DFT results

At the DFT (r2SCAN) level, ordered In0.8Al0.2P (space group R3m) shows a formation energy per atom of -0.4 eV per atom.
At the MACE-MPA-0 (machine-learned potential) level, Pt2Fe5Cu (space group Cmmm) shows a formation energy per atom of -0.1 eV per atom.
According to SevenNet-0+D3(BJ) (machine-learned potential), ordered InTe0.25Se0.5S0.25 (space group P3m1) has a formation energy per atom of -0.4 eV per atom.
At the DFT-PBE level, PbHgSTe (space group R3m) shows a formation energy per atom of -0.3 eV per atom.
According to WC, Sn4NiCo (space group P4/nmm) (remark: doubtful: it includes the strain energy of another functional's geometry) has a formation energy per atom of -0.2 eV per atom.
According to DFT-PBE, Ba2SnPbO6 (space group Fm-3m) has a formation energy per atom of -1.9 eV per atom.
According to DFT (r2SCAN), Cr2SeTe (space group Amm2) (remark: doubtful: it includes the strain energy of another functional's geometry) has a formation energy per atom of -0.4 eV per atom.
At the DFT (r2SCAN) level, Ga2Cu3ScO6 (space group C2/m) shows a formation energy per atom of -1.8 eV per atom.
At the DFT-PBE level, Li2I3 (space group R-3c) shows a formation energy per atom of -1.0 eV per atom.
According to MACE-MPA-0 (machine-learned potential), Sr3O2Se (space group I4/mmm) has a formation energy per atom of -2.3 eV per atom.
At the vdW-DF-cx level, SnPdNiAg (space group Amm2) shows a formation energy per atom of -0.2 eV per atom.
According to SevenNet-l3i5 (machine-learned potential), ZrHf2SiO8 (space group Pm) has a formation energy per atom of -3.1 eV per atom.